First-principles data

## MoN (space group P3m1), In substituting for Mo, 1 in 18
PBEsol results
substitutional energy: 2.74 eV

## La2NBi (space group P4/nmm, #129), (100) slab, 9.5 Å thick
PBEsol results
electron affinity: 2.50 eV

## TiNa2TeO6 (space group R-3, #148), (11-20) slab, 8.1 Å thick
r2SCAN+D3(BJ)-ATM results
calculated bandgap energy: 2.34 eV

## Al2IrV (space group Fm-3m, #225), (110) slab, 8.5 Å thick
HLE17 results
total magnetic moment per atom: 0.81 Bohr magnetons per atom

## GaCo4VMn2 (space group Amm2, #38)
r2SCAN results
remark: doubtful
average distance from V to its 8 nearest neighbors: 2.470 Å

## CrRh3 (space group Pm-3m), Ti substituting for Cr, 1 in 8
PBEsol+DMFT results
largest paramagnetic-state d-shell local moment at long times: 1.659 μB
highest instantaneous on-site magnetic moment of the d electrons: 2.635 μB

## MgTi2C (space group R-3m), neutral Mg-on-Ti antisite, 28-atom cell
r2SCAN+D3(BJ) results
electronic density of states near the Fermi level (within about 0.4 eV): 0.523 states/eV per atom

## Sn4Co3 (space group R-3m, #166)
LDA results
electronic density of states near the Fermi level (within about 0.2 eV): 0.850 states/eV per atom